Simulation summary

## hexagonal Cu2TiSn in P63/mmc
r²SCAN results
interband imaginary permittivity ε″ at 0.5 eV: 37
interband imaginary permittivity ε″ at 0.75 eV: 27
interband imaginary permittivity ε″ at 1 eV: 25
interband imaginary permittivity ε″ at 1.25 eV: 23
interband imaginary permittivity ε″ at 1.5 eV: 22
interband imaginary permittivity ε″ at 2 eV: 26

## tetragonal V4Rh4Ir5 in I4/m
r²SCAN results
interband imaginary permittivity ε″ at 3 eV: 28
interband imaginary permittivity ε″ at 5 eV: 8.4

## monoclinic CuZn in C2/m
r²SCAN results
interband imaginary permittivity ε″ at 3 eV: 11
interband imaginary permittivity ε″ at 5 eV: 5.5

## cubic CaLaZnAl in F-43m
r²SCAN results
interband imaginary permittivity ε″ at 0.5 eV: 64
interband imaginary permittivity ε″ at 0.75 eV: 41
interband imaginary permittivity ε″ at 1 eV: 16
interband imaginary permittivity ε″ at 1.25 eV: 14
interband imaginary permittivity ε″ at 1.5 eV: 19
interband imaginary permittivity ε″ at 2 eV: 28

## tetragonal Sr2MgNi3Sn4 in P-4m2
r²SCAN results
interband imaginary permittivity ε″ at 3 eV: 9.7
interband imaginary permittivity ε″ at 5 eV: 6.6

## orthorhombic SrCu2AlSi in Imm2
r²SCAN results
interband imaginary permittivity ε″ at 3 eV: 11
interband imaginary permittivity ε″ at 5 eV: 6.2

## orthorhombic Ag7Zn2Ga2 in Imm2
r²SCAN results
interband imaginary permittivity ε″ at 3 eV: 8.7
interband imaginary permittivity ε″ at 5 eV: 3.1

## Heusler MgNi2In in Fm-3m
r²SCAN results
interband imaginary permittivity ε″ at 0.5 eV: 6.6
interband imaginary permittivity ε″ at 0.75 eV: 6.3
interband imaginary permittivity ε″ at 1 eV: 9.4
interband imaginary permittivity ε″ at 1.25 eV: 11
interband imaginary permittivity ε″ at 1.5 eV: 11
interband imaginary permittivity ε″ at 2 eV: 8.5

## orthorhombic Sr2Pt9Al16 in Immm
r²SCAN results
interband imaginary permittivity ε″ at 0.5 eV: 74
interband imaginary permittivity ε″ at 0.75 eV: 46
interband imaginary permittivity ε″ at 1 eV: 32
interband imaginary permittivity ε″ at 1.25 eV: 26
interband imaginary permittivity ε″ at 1.5 eV: 21
interband imaginary permittivity ε″ at 2 eV: 12

## tetragonal Ba2MgAu3In4 in P-4m2
r²SCAN results
interband imaginary permittivity ε″ at 0.5 eV: 54
interband imaginary permittivity ε″ at 0.75 eV: 27
interband imaginary permittivity ε″ at 1 eV: 25
interband imaginary permittivity ε″ at 1.25 eV: 18
interband imaginary permittivity ε″ at 1.5 eV: 18
interband imaginary permittivity ε″ at 2 eV: 15

## Mg2PtIn in P63/mmc
r²SCAN results
interband imaginary permittivity ε″ at 0.5 eV: 30
interband imaginary permittivity ε″ at 0.75 eV: 29
interband imaginary permittivity ε″ at 1 eV: 17
interband imaginary permittivity ε″ at 1.25 eV: 10
interband imaginary permittivity ε″ at 1.5 eV: 9.7
interband imaginary permittivity ε″ at 2 eV: 20

## cubic ZnIn7 in Fm-3m
r²SCAN results
interband imaginary permittivity ε″ at 0.5 eV: 118
interband imaginary permittivity ε″ at 0.75 eV: 57
interband imaginary permittivity ε″ at 1 eV: 37
interband imaginary permittivity ε″ at 1.25 eV: 39
interband imaginary permittivity ε″ at 1.5 eV: 37
interband imaginary permittivity ε″ at 2 eV: 14